Computed values

- amorphous InGaZnO₄ generated with a cooling rate of 270 K/ps, O atom (bonded to 1 In and 3 Zn at 1.89 to 2.11 Å), melt-quench model no. 7, without defects: HSE06 on r²SCAN geometries (remark: such values missed their lab check; a learned potential made the glass) ¹⁷O quadrupolar coupling constant C_Q -2.24 MHz
- amorphous In-Ga-Zn-O (In:Ga:Zn = 2:1:2), O atom (bonded to 2 Ga and 2 Zn; to 2 Ga and 1 Zn without the defect; 3.73 Å from the defect) at interstitial H (charge -1; as H on metal; nearest metals Ga at 1.7 Å, Ga at 1.8 Å, In at 2.7 Å, Zn at 3.0 Å and Ga at 3.3 Å): DFT (r2SCAN) (remark: such values missed their lab check; a learned potential made the glass; usually not the lowest form at this charge) ¹⁷O quadrupolar coupling constant C_Q -3.49 MHz, electric-field-gradient (EFG) asymmetry η 0.52